Simulation summary

According to PBE, a (11-20)-oriented PtSeTe surface (space group P3m1) (t_film = 7.8 Å) (remark: doubtful: it includes the strain energy of another functional's geometry) has a surface energy per unit area of 0.88 J m-2.

According to PBE, a (001)-oriented NaSb surface (space group P21/c) (t_film = 5.6 Å) has a surface energy per unit area of 0.18 J m-2.